Calculated properties

orthorhombic antipolar HfO2 (space group No. 61, Pbca) containing gadolinium on 6.25% and tantalum on 6.25% of its cation sites, cell and ions relaxed to zero stress, single Hf28Gd2Ta2O64 SQS cell / r²SCAN+rVV10 / CN_eff(O) 3.4 / mean O bond length 2.131 Å
polar orthorhombic (Pca21) Hf0.5Zr0.5O2 with Y on 6.25% of the cation sites and compensating vacancies on 1.56% of the O sites, film constrained in plane to the (001) net of the polar phase, biaxially strained by +2%, own lowest-energy orientation, alloy modeled by one Hf15Zr15Y2O63 SQS / r²SCAN+rVV10 / CN_eff(O) 3.3 / mean O bond length 2.148 Å
antipolar orthorhombic (Pbca) Hf0.5Zr0.5O2 with Ti on 9.38% of the cation sites, stress-free, one quasi-random Zr15Hf14Ti3O64 cell / r²SCAN+rVV10 / CN_eff(O) 3.4 / mean O bond length 2.125 Å
monoclinic (P21/c) Hf0.5Zr0.5O2 with Al on 12.5% of the cation sites and compensating vacancies on 3.12% of the O sites, clamped to the polar phase's (001) plane at 0% biaxial strain, in its own lowest orientation, one quasi-random Hf14Zr14Al4O62 cell / r²SCAN+rVV10 / CN_eff(O) 3.2 / mean O bond length 2.089 Å
tetragonal (P42/nmc) HfO2 co-doped with 6.25 at.% Y and 6.25 at.% Nb (cation basis), film constrained in plane to the (001) net of the polar phase, biaxially strained by 0%, own lowest-energy orientation, alloy modeled by one Hf28Y2Nb2O64 SQS / r²SCAN+rVV10 (remark: the tetragonal cell is distorted, and is tetragonal only on average) / CN_eff(O) 3.1 / mean O bond length 2.120 Å
wurtzite Zn0.67Mg0.33O with Hf on 2.08% of the cation sites and compensating vacancies on 2.08% of the cation sites, stress-free, one quasi-random Zn30Mg16HfO48 cell / r²SCAN+rVV10 / CN_eff(O) 3.9 / mean O bond length 1.970 Å
vacancy-compensated Zn-doped Hf0.5Zr0.5O2 (monoclinic, P21/c) with 3.12% Zn on cation sites and 1.56% vacancies on O sites, cell and ions relaxed to zero stress, single Zr16Hf15ZnO63 SQS cell / r²SCAN+rVV10 / CN_eff(O) 3.4 / mean O bond length 2.131 Å
polar orthorhombic (Pca21) Hf0.5Zr0.5O2 with Ho on 6.25% of the cation sites and compensating vacancies on 1.56% of the O sites, stress-free, one quasi-random Hf15Zr15Ho2O63 cell / r²SCAN+rVV10 / CN_eff(O) 3.4 / mean O bond length 2.140 Å